Calculated properties

crystal & symmetry & case & functional & remark & computed electronic band gap [eV] & observed \\
\hline
CdSiN$_2$ & I$\bar{4}$2d, #122 & - & LAK & - & 2.5 & - \\
SnPb$_3$STe$_3$ & Pmm2, #25 & - & HSE & doubtful & 0.2 & - \\
SiGe & P-4m2 & +1% uniaxial strain along [100] & GGA-PBEsol & - & 0.2 & Si0.5Ge0.5 (alloy, amorphous): optical gap 1.43 eV (film, hydrogenated a-Si,Ge:H, about 50 at.% Ge, magnetron sputtered, Tauc plot) \\
FePdNi$_4$ & F$\bar{4}$3m, #216 & - & r²SCAN & - & 0.0 & - \\
MgYScHfO$_6$ & R3, #146 & biaxially strained by -3.6% in the (0001) plane & DD-r2SCANH & - & 7.5 & - \\
wurtzite zinc(II) selenide & - & biaxially strained by -1.5% in the (10$\bar{1}$0) plane & PBEsol+D3(BJ) & - & 1.4 & unstrained ZnSe (wurtzite, P63mc): band gap 2.83 eV (300 K) \\
CsPdCl$_3$ & C2/m, #12 & using the CsPdBr$_3$ cell parameters & HSE & - & 3.2 & - \\
In$_3$AlGa$_3$SbAs$_6$ & Cm, #8 & - & evGW@r2SCAN & - & 0.7 & - \\
Na$_2$SrPbCl$_6$ & R3, #146 & under +2.25% shear between [11$\bar{2}$0] and [1$\bar{1}$00] & r²SCAN & - & 4.8 & - \\
Lu3GaAlN5 & I4mm & on the lattice of Sc3GaAlN5 & r2SCAN+rVV10 & - & 0.0 & - \\
WSn & P6/mmm & on the lattice of VSn & HSE & - & 0.0 & - \\
CaBe$_2$P$_2$ & P$\bar{3}$m1, #164 & - & HSE & - & 1.4 & - \\
ZrMo$_2$O$_8$ (zirconium molybdate) & C2/c, #15 & -2.4% [010] uniaxial strain & B1WC & - & 4.3 & - \\
Fr$_2$KLuI$_6$ & Fm$\bar{3}$m, #225 & - & HISS & - & 4.9 & - \\
BSe (boron monoselenide) & R3m, #160 & using the BS cell parameters & GW (G0W0@r2SCAN) & - & 2.4 & - \\
LiScPtSn & F$\bar{4}$3m, #216 & biaxially strained by +3% in the (001) plane & HSE & - & 0.9 & - \\